Within RPBE on r2SCAN geometries, Os diffusion by exchange with a vacancy in cubic NiAl (Pm-3m) (initial Os substitution on the Al sublattice with an Al vacancy, most stable pair places Os on a Ni site, chemical-potential bounds set by the pure elements or zero vacancy formation energy, no other compounds considered) (remark: the same calculation in r2SCAN missed its lab check; a lower, disordered structure isn't counted; an upper bound; diffusion in real samples may be far faster) is found to have a Q with thermal equilibrium vacancies (Ni-rich limit) of 2.36 eV and a Q with thermal equilibrium vacancies (Al-rich limit) of 3.40 eV.
Cu migration by the vacancy mechanism in Mo3Al (Pm-3n) (on Mo's site, paired with a vacancy of Mo, rich limits set by the pure elements or spontaneous vacancies, ignoring other compounds) was studied in RPBE on r2SCAN geometries (remark: the same calculation in r2SCAN missed its lab check; an upper bound; diffusion in real samples may be far faster), where its Q with thermal equilibrium vacancies (Mo-rich limit) equals 5.31 eV and its Q with thermal equilibrium vacancies (Al-rich limit) equals 5.00 eV.
Within optB86b-vdW on r2SCAN geometries, K diffusion by exchange with a vacancy in hexagonal Os (P63/mmc) (substituting for Os, as a complex with a vacant Os site) (remark: the same calculation in r2SCAN missed its lab check on differences between solutes) is found to have a Q with thermal equilibrium vacancies of 4.97 eV and a diffusion activation energy at constant vacancy concentration of 1.66 eV.
Fe migration by the vacancy mechanism in ZrSi2 (Cmcm) (on Zr's site, paired with a vacancy of Zr, axes c < a < b, rich limits set by the pure elements or spontaneous vacancies, ignoring other compounds) was studied in PBEsol on r2SCAN geometries (remark: the same calculation in r2SCAN missed its lab check; may not be converged with the cell's size; diffusion in real samples may be far faster), where its Q with thermal equilibrium vacancies (Zr-rich limit) equals 6.54 eV and its Q with thermal equilibrium vacancies (Si-rich limit) equals 4.26 eV.
Within r2SCAN meta-GGA, Zn diffusion by exchange with a vacancy in cubic HfC (Fm-3m) (C sublattice, paired with V_C, rich limits at the elemental references or the onset of spontaneous vacancy formation, other compounds not considered) (remark: this method missed its lab check; diffusion in real samples may be far faster) is found to have a Q with thermal equilibrium vacancies (Hf-rich limit) of 3.67 eV and a Q with thermal equilibrium vacancies (C-rich limit) of 5.11 eV.
Within r2SCAN meta-GGA, Fe diffusion by exchange with a vacancy in orthorhombic Ni2Si (Pnma) (at a Ni lattice site with a paired Ni vacancy, cell axes ordered b < a < c, rich limits bounded by the pure elements or by spontaneously forming vacancies, no competing compounds included) (remark: this method missed its lab check; diffusion in real samples may be far faster) is found to have a Q with thermal equilibrium vacancies (Ni-rich limit) of 2.41 eV and a Q with thermal equilibrium vacancies (Si-rich limit) of 1.62 eV.
Within PBEsol on r2SCAN geometries, Sn diffusion by exchange with a vacancy in cubic HfN (Fm-3m) (N sublattice, paired with V_N, rich limits at the elemental references or the onset of spontaneous vacancy formation, other compounds not considered) (remark: the same calculation in r2SCAN missed its lab check; diffusion in real samples may be far faster) is found to have a Q with thermal equilibrium vacancies (Hf-rich limit) of 2.92 eV and a Q with thermal equilibrium vacancies (N-rich limit) of 4.82 eV.
Ta migration by the vacancy mechanism in Ru2Al3 (I4/mmm) (on Al's site, paired with a vacancy of Al, rich limits set by the pure elements or spontaneous vacancies, ignoring other compounds) was studied in r2SCAN meta-GGA (remark: this method missed its lab check; a lower, disordered structure isn't counted; diffusion in real samples may be far faster), where its Q with thermal equilibrium vacancies (Ru-rich limit) equals 3.47 eV and its Q with thermal equilibrium vacancies (Al-rich limit) equals 4.74 eV.
Within PBEsol on r2SCAN geometries, Ca diffusion by exchange with a vacancy in hexagonal Zr (P63/mmc) (substituting for Zr, as a complex with a vacant Zr site) (remark: the same calculation in r2SCAN missed its lab check on differences between solutes) is found to have a Q with thermal equilibrium vacancies of 2.62 eV and a diffusion activation energy at constant vacancy concentration of 0.44 eV.
Fe migration by the vacancy mechanism in Mo2C (Pbcn) (on Mo's site, paired with a vacancy of Mo, axes a < c < b, rich limits set by the pure elements or spontaneous vacancies, ignoring other compounds) was studied in PBEsol on r2SCAN geometries (remark: the same calculation in r2SCAN missed its lab check; diffusion in real samples may be far faster), where its Q with thermal equilibrium vacancies (Mo-rich limit) equals 5.26 eV and its Q with thermal equilibrium vacancies (C-rich limit) equals 4.95 eV.
Sb diffusion by exchange with a vacancy in cubic TaC (Fm-3m) (C sublattice, paired with V_C, rich limits at the elemental references or the onset of spontaneous vacancy formation, other compounds not considered) was studied in r2SCAN meta-GGA (remark: this method missed its lab check; may not be converged with the cell's size; diffusion in real samples may be far faster), where its Q with thermal equilibrium vacancies (Ta-rich limit) equals 3.53 eV and its Q with thermal equilibrium vacancies (C-rich limit) equals 4.16 eV.
Hf diffusion by exchange with a vacancy in tetragonal WSi2 (I4/mmm) (W sublattice, paired with V_W, rich limits at the elemental references or the onset of spontaneous vacancy formation, other compounds not considered) was studied in r2SCAN meta-GGA (remark: this method missed its lab check; may not be converged with the cell's size; an upper bound; diffusion in real samples may be far faster), where its Q with thermal equilibrium vacancies (W-rich limit) equals 10.15 eV and its Q with thermal equilibrium vacancies (Si-rich limit) equals 9.21 eV.
Within r2SCAN meta-GGA, Os diffusion by exchange with a vacancy in cubic RuTi (Pm-3m) (Ru sublattice, paired with V_Ru, rich limits at the elemental references or the onset of spontaneous vacancy formation, other compounds not considered) (remark: this method missed its lab check; diffusion in real samples may be far faster) is found to have a Q with thermal equilibrium vacancies (Ru-rich limit) of 8.08 eV and a Q with thermal equilibrium vacancies (Ti-rich limit) of 6.38 eV.
Cd migration by the vacancy mechanism in TiSi (Pnma) (on Si's site, paired with a vacancy of Si, axes b < c < a, rich limits set by the pure elements or spontaneous vacancies, ignoring other compounds) was studied in RPBE on r2SCAN geometries (remark: the same calculation in r2SCAN missed its lab check; an upper bound; diffusion in real samples may be far faster), where its Q with thermal equilibrium vacancies (Ti-rich limit) equals 3.85 eV and its Q with thermal equilibrium vacancies (Si-rich limit) equals 5.33 eV.
Within PBEsol on r2SCAN geometries, Cd migration by the vacancy mechanism in Ti2AlN (P63/mmc) (on Al's site, paired with a vacancy of Al) (remark: the same calculation in r2SCAN missed its lab check; diffusion in real samples may be far faster) is found to have a diffusion activation energy at the equilibrium vacancy concentration, bulk Al reference of 3.88 eV.
Ta diffusion by exchange with a vacancy in trigonal Nb2N (P-31m) (Nb sublattice, paired with V_Nb, rich limits at the elemental references or the onset of spontaneous vacancy formation, other compounds not considered) was studied in optB86b-vdW on r2SCAN geometries (remark: the same calculation in r2SCAN missed its lab check; diffusion in real samples may be far faster), where its Q with thermal equilibrium vacancies (Nb-rich limit) equals 6.45 eV and its Q with thermal equilibrium vacancies (N-rich limit) equals 4.87 eV.
Within RPBE on r2SCAN geometries, Ni diffusion via vacancies in cubic Ni3Si (Pm-3m) (self-diffusion, X-rich limits taken at the pure elements or where vacancies form spontaneously, without other compounds of the system) (remark: the same calculation in r2SCAN missed its lab check; an upper bound; diffusion in real samples may be far faster) is found to have a Q with thermal equilibrium vacancies (Ni-rich limit) of 2.38 eV and a Q with thermal equilibrium vacancies (Si-rich limit) of 1.81 eV.
Ca diffusion by exchange with a vacancy in trigonal V2N (P-31m) (substitutional on the V site, paired with a V vacancy, chemical potentials limited by the elemental phases or spontaneous vacancy formation, competing compounds neglected) was studied in PBEsol on r2SCAN geometries (remark: the same calculation in r2SCAN missed its lab check; diffusion in real samples may be far faster), where its Q with thermal equilibrium vacancies (V-rich limit) equals 5.23 eV and its Q with thermal equilibrium vacancies (N-rich limit) equals 3.55 eV.
Within optB86b-vdW on r2SCAN geometries, Nb diffusion by exchange with a vacancy in orthorhombic TiSi2 (Cmcm) (on the Ti site, paired with a V_Ti, axes a < c < b, rich limits from the pure elements or spontaneous vacancy formation, competing phases ignored) (remark: the same calculation in r2SCAN missed its lab check; an upper bound; diffusion in real samples may be far faster) is found to have a Q with thermal equilibrium vacancies (Ti-rich limit) of 7.98 eV and a Q with thermal equilibrium vacancies (Si-rich limit) of 6.28 eV.
Within RPBE on r2SCAN geometries, Fe diffusion by exchange with a vacancy in cubic OsAl (Pm-3m) (Al sublattice, paired with V_Al, rich limits at the elemental references or the onset of spontaneous vacancy formation, other compounds not considered) (remark: the same calculation in r2SCAN missed its lab check; diffusion in real samples may be far faster) is found to have a Q with thermal equilibrium vacancies (Os-rich limit) of 6.15 eV and a Q with thermal equilibrium vacancies (Al-rich limit) of 6.87 eV.
Within r2SCAN meta-GGA, Sc diffusion by exchange with a vacancy in cubic Mo (Im-3m) (substituting for Mo, as a complex with a vacant Mo site) (remark: this method missed its lab check on differences between solutes) is found to have a Q with thermal equilibrium vacancies of 4.42 eV and a diffusion activation energy at constant vacancy concentration of 1.31 eV.
Within optB86b-vdW on r2SCAN geometries, Ni diffusion by exchange with a vacancy in cubic RhAl (Pm-3m) (Rh sublattice, paired with V_Rh, rich limits at the elemental references or the onset of spontaneous vacancy formation, other compounds not considered) (remark: the same calculation in r2SCAN missed its lab check; an upper bound; diffusion in real samples may be far faster) is found to have a Q with thermal equilibrium vacancies (Rh-rich limit) of 4.94 eV and a Q with thermal equilibrium vacancies (Al-rich limit) of 3.21 eV.
Within r2SCAN meta-GGA, vanadium diffusion by exchange with a vacancy in tetragonal IrO2 (P42/mnm) (Ir sublattice, paired with V_Ir, rich limits at the elemental references or the onset of spontaneous vacancy formation, other compounds not considered) (remark: this method missed its lab check; diffusion in real samples may be far faster) is found to have a Q with thermal equilibrium vacancies (Ir-rich limit) of 8.21 eV and a Q with thermal equilibrium vacancies (O-rich limit) of 5.36 eV.
Within r2SCAN meta-GGA, Sb diffusion by exchange with a vacancy in hexagonal Ti5Si3 (P63/mcm) (initial Sb substitution on the Ti sublattice with an Ti vacancy, most stable pair places Sb on a Si site, chemical-potential bounds set by the pure elements or zero vacancy formation energy, no other compounds considered) (remark: this method missed its lab check; an upper bound; diffusion in real samples may be far faster) is found to have a Q with thermal equilibrium vacancies (Ti-rich limit) of 4.82 eV and a Q with thermal equilibrium vacancies (Si-rich limit) of 3.51 eV.